Computed values

With HSE06, on the structure from r2SCAN, of the electrons alone, at long wavelengths, we obtain for Sn3Ti4ZrO16 [Pc, no. 7] a birefringence Δn calculated with HSE06 of 0.047 and a HSE06 refractive index of 2.172.

With DFT-r2SCAN, we obtain for SrB5C [P4mm, no. 99] an atomic volume of 9.8 Å^3/atom.

Calculations on Ge2SiAs [R-3m, no. 166] with r2SCAN+D4 yield a ΔHf of 0.00 eV per atom.

Calculations on BiLaBr6 [P-6, no. 174] with r2SCAN with the gap of HSE06, with independent particles yield an Im(ñ) of the film at 193 nm of 0.92 and a Re(ñ) of the film at 193 nm of 1.73.